{"formula": "HgIn2Se4", "sg": "I-42m", "xc": "r2SCAN+rVV10", "mass density [g/cm^3]": 6.26, "energy relative to the most stable decomposition products [meV per atom]": -23, "cohesive energy of the solid [eV per atom]": 2.98, "expt.": "HgIn2Se4 (defect chalcopyrite, I-4): density = 6.26 g/cm³ (298 K)"}
{"formula": "ordered CaMg₁.₅Cd₀.₅P₂", "sg": "P3̄m1", "xc": "r2SCAN", "mass density [g/cm^3]": 2.98, "energy relative to the most stable decomposition products [meV per atom]": -1, "cohesive energy of the solid [eV per atom]": 3.44}
{"formula": "SrNd2O4", "sg": "Pnma", "case": "elements: metals", "xc": "r2SCAN", "minimum anti-site pair energy [eV]": 0.57}
{"formula": "Rb2Ba4Mn5TeO18", "sg": "R-3m", "xc": "r2SCAN+U", "remark": "the magnetic order is undecided", "maximum local magnetic moment [μ_B]": 2.60, "net magnetization [T]": 0.09, "energy of the lowest non-ferromagnetic order relative to the ferromagnetic state [meV per magnetic atom]": -70}